{"formula": "the gas-phase reaction ZnH(OEt) → ZnH(OH) + C2H4", "xc": "CCSD(T)//PBE0-D3(BJ)", "remark": "not checked against measurements", "reaction enthalpy at 298 K [kJ/mol]": 47.4}
{"formula": "ligand-exchange pathway from MoO2F2 + Zn(C2H5)2 to MoO2(C2H5)F + Zn(C2H5)F in the gas phase", "xc": "CCSD(T)//ωB97X-D3(BJ)", "remark": "not checked against measurements", "reaction enthalpy at 298 K [kJ/mol]": -0.7}
{"formula": "the gas-phase abstraction MoH2Cp2 + H → MoHCp2 + H2", "xc": "PW6B95-D3(BJ)//ωB97X-D3(BJ)", "remark": "the same calculation in ωB97M-V missed its lab check on transition metals' reaction enthalpies", "reaction enthalpy at 298 K [kJ/mol]": -152.2}
{"formula": "the gas-phase reaction MoEt5 → MoHEt4 + C2H4", "xc": "ωB97M-V//PBE0-D3(BJ)", "remark": "not checked against measurements", "reaction enthalpy at 298 K [kJ/mol]": 78.9, "Gibbs energy of reaction at 298 K and 1 bar [kJ/mol]": 27, "Gibbs energy of reaction at 500 K and 1 bar [kJ/mol]": -9, "Gibbs energy of reaction at 700 K and 1 bar [kJ/mol]": -43}
{"formula": "gas-phase reaction CH3CH(CH3)NH2 → CH3CHCH2 + NH3", "xc": "r2SCAN-D4//PBE0-D3(BJ)", "remark": "not checked against measurements", "reaction enthalpy at 298 K [kJ/mol]": 64.7}
{"formula": "gas-phase reaction GaH2(tBu) → GaH3 + Me2C=CH2", "xc": "r2SCAN-D4//PBE0-D3(BJ)", "remark": "not checked against measurements", "reaction enthalpy at 298 K [kJ/mol]": 82.5}
{"formula": "the gas-phase reaction MoOF4 + cyclo[CH2SiH2CH2SiH2] → MoO(CH2SiH2CH2SiH2F)F3", "case": "second reactant: a molecular model of a carbosilane ring of two Si; surface modeled: a low-k organosilicate", "xc": "CCSD(T)//ωB97X-D3(BJ)", "remark": "not checked against measurements", "reaction enthalpy at 298 K [kJ/mol]": -126.9}
{"formula": "the gas-phase reaction Pt(CH2CHCH2)2 → Pt + CH2CHCH2CH2CHCH2", "xc": "ωB97M-V//PBE0-D3(BJ)", "remark": "not checked against measurements; unsure, as CCSD(T) disagrees; spin-orbit coupling is treated only roughly; a ground state's spin is unsure", "reaction enthalpy at 298 K [kJ/mol]": 340.7}